Simulation summary

Q: What does HSE06 on r2SCAN geometries give for a Ga atom (neighbours O at 1.82, 1.82 and 1.91 Å; H at 1.58 Å; nearest metal Zn at 2.59 Å; 1.58 Å from the defect) at an O vacancy holding one H (charge -1; as H on metal; the missing O was bonded to 1 Ga and 3 Zn; nearest metals Zn at 1.7 Å, Ga at 1.9 Å, Zn at 1.9 Å, Zn at 2.0 Å and Zn at 3.5 Å) in amorphous Ga-Zn oxide (Ga:Zn = 1:2) (remark: such values missed their lab check; a learned potential made the glass; it may ionize in a larger cell; metals trap two of the electrons, and in HSE06 such forms are almost never as stable as charge +1)?
A: The quadrupole coupling C_Q of ⁷¹Ga is 22.7 MHz and the field-gradient asymmetry η is 0.70.

Task: estimate the DD-r2SCAN result for a nearest-neighbor Hᵢ–F_O pair in low quartz (SiO₂) (net spin 1 μB at charge +1 and 0 μB at charge 0) (remark: one charge is never the lowest (negative U)).
Answer: mass-weighted displacement ΔQ between the charge states (+1/0) 5.63 amu^½ Å and largest displacement of an atom between the charge states (+1/0) 0.77 Å

Task: estimate the RPBE//rev-vdW-DF2 result for the reaction SiH4* → SiH3* + H* on Si-terminated tetragonal WSi2(112) precovered with 18.5 W per nm² (1.24 nm² cell) (remark: the surface itself rearranges; the layer rearranges into a higher form than its reference, and a lower one may exist; the layer is metastable; only an estimate, as no saddle converged).
Answer: energy of the transition state relative to the gas-phase reactant -1.80 eV

Task: estimate the HSE06 + one-dimensional multiphonon theory result for interstitial C next to interstitial H in 4H-SiC (space group P63mc) (net spin 0 μB at charge +1 and 1 μB at charge 0) (remark: depends on where the coupling is taken; such values missed their lab check badly, and real capture can be far faster).
Answer: direct multiphonon capture cross-section at 300 K (hole capture at charge 0) 3.4e-19 cm², direct multiphonon capture cross-section at 150 K (hole capture at charge 0) 3.9e-19 cm², direct multiphonon capture cross-section at 450 K (hole capture at charge 0) 4.4e-19 cm², direct multiphonon capture coefficient at 300 K (hole capture at charge 0) 3.1e-12 cm³/s and activation energy of the capture cross-section near 300 K (hole capture at charge 0) 0.01 eV

Q: What does rev-vdW-DF2 give for Ni(acac)2 adsorbed on Ni/Si-terminated NiSi(111) precovered with 3.9 CH3 per nm² (1.54 nm² cell, acac: acetylacetonate)?
A: The net Bader charge on the adsorbate is -1.71 e, the work function change on adsorption is -0.84 eV and the highest harmonic wavenumber of the adsorbate is 3113 cm-1.

Q: What does HSE06-D3(BJ)//r2SCAN+rVV10 with a ωB97M-V cluster correction give for the etch step (*Si)2(*SiBr)SiBr + H2O(g) → (*Si)2(*SiBr)Si(OH) + HBr(g) (H2O replacing Br) on bromine-passivated Si(100)-2×1 surface with one bromine atom on each dimer atom (1.18 nm² cell) (remark: not checked against measurements)?
A: The adsorption energy before reaction (negative if bound) is -0.27 eV, the reaction energy (from the separated reactants to the separated products) is 0.20 eV, the reaction energy (from the separated reactants to the adsorbed products, before desorption) is -0.08 eV and the desorption energy of the gaseous product is 0.28 eV.

Task: estimate the RPBE//rev-vdW-DF2 result for CF₃C(O)CO* → CC(CF₃)O* + O* on Ir(100) (remark: not checked against measurements).
Answer: reaction energy (each species adsorbed separately) 0.06 eV

Q: What does HSE06 (partly with r2SCAN force constants) + T-matrix and Boltzmann transport give for the C_O defect in corundum (Al₂O₃) (neutral, 2 unpaired electrons, 1e20 defects/cm³, averaged over directions) (remark: the same calculation in r2SCAN missed its lab check; leaves out scattering by the defect's spin or reorientation)?
A: The lattice thermal conductivity at 200 K is 65.2 W/(m K), the lattice thermal conductivity at 400 K is 24.5 W/(m K) and the lattice thermal conductivity at 600 K is 15.8 W/(m K).

Q: What does r2SCAN with semicore states give for an O atom (bonded to 1 Ga and 3 Zn at 1.94 to 2.05 Å) in amorphous Ga-Zn-O with Ga:Zn = 1:1 (defect-free, quenched sample 6) (remark: such values missed their lab check; a learned potential made the glass)?
A: The quadrupole coupling C_Q of ¹⁷O is 1.57 MHz.

Task: estimate the DFT-r2SCAN result for a nearest-neighbor V_N–Sc_Ga pair in hexagonal GaN (charge +1, atom: N with 3 Ga at 1.95 Å and 1 Sc at 2.06 Å, 2.1 Å from the defect) (remark: the vacancy's electrons may be shared out unevenly).
Answer: Bader charge of N (ground state) -1.66 e and change in the Bader charge of N (from the perfect crystal) -0.05 e

Task: estimate the DFT-r2SCAN result for the Si_C defect in HfC (space group Fm-3m).
Answer: Bader charge of Si -1.33 e, magnetic moment of Si 0 μB, relaxation volume 11.6 Å³ and shortest Si-Hf distance 2.47 Å

Q: What does DFT-r2SCAN give for an O atom (bonded to 3 Ga; 3.84 Å from the defect) at interstitial H (charge +1; as a hydroxyl; nearest metals Ga at 2.4 Å, Ga at 2.4 Å, Ga at 2.6 Å, Ga at 2.7 Å and Ga at 3.4 Å) in Ga₂O₃ (amorphous) (remark: such values missed their lab check; a learned potential made the glass)?
A: The quadrupole coupling C_Q of ¹⁷O is 6.08 MHz and the field-gradient asymmetry η is 0.13.

Task: estimate the DFT-r2SCAN result for an O atom (bonded to 3 In; 2.90 Å from the defect) at an O vacancy holding one H (charge -1; as H on metal; the missing O was bonded to 4 In; nearest metals In at 2.0 Å, In at 2.4 Å, Zn at 2.6 Å, In at 2.8 Å and In at 2.8 Å) in amorphous 10:1:1 indium-gallium-zinc oxide (remark: not checked against measurements; a learned potential made the glass; it may ionize in a larger cell; metals trap two of the electrons, and in HSE06 such forms are almost never as stable as charge +1; includes a lasting rearrangement of the glass; without the cell's charged background, about 0.2 eV higher per unit of positive charge; with the core hole its sign may differ).
Answer: initial-state O 1s binding-energy shift (relative to its element's mean in the defect-free film) -0.14 eV and initial-state O 1s binding-energy shift (relative to the same atom without the defect) 0.03 eV

Task: estimate the rev-vdW-DF2 result for the dissociation of AlH(CH₃)₂* into AlH(CH₃)* and CH₃* on the Al-terminated RuAl(100) slab precovered by CH₃ at 6.5 per nm² (1.07 nm² cell) (remark: this method missed its lab check on clean surfaces' barriers; the layer rearranges into a higher form than its reference, and a lower one may exist).
Answer: activation barrier from the adsorbed reactant 1.06 eV, reverse activation barrier from the separately adsorbed products 0.50 eV, energy of the transition state relative to the gas-phase reactant -0.16 eV and energy of the transition state less that on the clean surface, both relative to the gas 1.16 eV

Q: What does r2SCAN+rVV10 on rev-vdW-DF2 geometries give for an ordered monolayer of the thiol C6H6S (R-SH → RS* + H*, R = phenyl, H* on a surface anion) on bare tetragonal SrTiO3(001), TiO2-ended (remark: this kind of calculation missed its lab check; at one density or more, not every molecule is bonded to the surface; at one density or more, protons moved, so the layer isn't quite the equation's product)?
A: The packing density with the lowest energy per molecule (out of 2.2, 3.3 and 4.95) is 2.20 molecules/nm².

Task: estimate the r2SCAN+rVV10 result for the ligand transfer F* + AlCl2(CH3) → Cl* + AlFCl(CH3), which hands Cl to a top Zr atom (originally bonded to 5 F and 3 O) on fluorinated monoclinic ZrO2(-111), with 18.0 F per nm² (1.33 nm² cell) (remark: the starting site has a lower form; the surface is metastable, as it has a lower form).
Answer: zero-point correction to the activation barrier (from the adsorbed state) -0.01 eV, zero-point correction to the transition-state energy (relative to the separated reactants) 0.03 eV, zero-point correction to the adsorption energy before reaction 0.05 eV and zero-point correction to the reaction energy (from the separated reactants to the separated products) 0.00 eV